DFT results

Formula  Symmetry  System  Functional  Result
wurtzite AlN  P63mc  Hf on Al's site next to O on N's site, charge -1, spin 1/2, about Cs symmetry  HSE06  total net spin on aluminum atoms 0.32 electrons; total net spin on hafnium atoms 0.41 electrons; total net spin on nitrogen atoms 0.25 electrons; total net spin on oxygen atoms 0.02 electrons
theta-alumina  -  oxygen divacancy, charge -1, spin 1/2, on the O site with 3 Al at a mean 1.83 Å and the O site with 3 Al at a mean 1.79 Å, about C1 symmetry  DD-PBE0 on HSE06 geometries  total net spin on aluminum atoms 0.72 electrons; total net spin on oxygen atoms 0.28 electrons
4H-silicon carbide  -  substitutional B impurity at the C site adjacent to a substitutional Al impurity at the Si site, 4H polytype, charge -1, spin 1/2, on the hexagonal site of Si and the quasi-cubic site of C, about Cs symmetry  DD-PBE0 on HSE06 geometries  total net spin on aluminum atoms 0.14 electrons; total net spin on boron atoms 0.45 electrons; total net spin on carbon atoms 0.32 electrons; total net spin on silicon atoms 0.09 electrons
hafnon (hafnium silicate)  -  substitutional N impurity at the O site adjacent to a substitutional Al impurity at the Si site, charge +3, spin 1/2, about C1 symmetry  DD-PBE0 on HSE06 geometries  total net spin on aluminum atoms 0.00 electrons; total net spin on hafnium atoms 0.03 electrons; total net spin on nitrogen atoms 0.71 electrons; total net spin on oxygen atoms 0.26 electrons; total net spin on silicon atoms 0.00 electrons